compound, space group, case, method, remark, surface energy σ [J m-2]
intermetallic SrCa2Ga2 (100) surface, I4/mmm, 7.3 Å film, HSEsol, doubtful: it includes the strain energy of another functional's geometry, 0.6